Calculated properties

formula & case & functional & remark & ¹⁷O quadrupolar coupling constant C_Q [MHz] & η (EFG) \\
\hline
amorphous InGaZnO4 of low density (5.24 g/cm³) & O atom (neighbours Ga at 1.89 Å (which has 4 O), In at 2.25 Å (5 O), In at 2.29 Å (5 O), In at 2.36 Å (5 O); 2.66 Å from the defect) at an O vacancy (charge +2; the missing O was bonded to 1 In, 1 Ga and 1 Zn; nearest metals In at 2.2 Å, Zn at 2.7 Å, Ga at 2.8 Å, Zn at 3.0 Å and Zn at 3.2 Å) & HSE06 on r²SCAN geometries & such values missed their lab check; a learned potential made the glass & -4.55 & 0.75 \\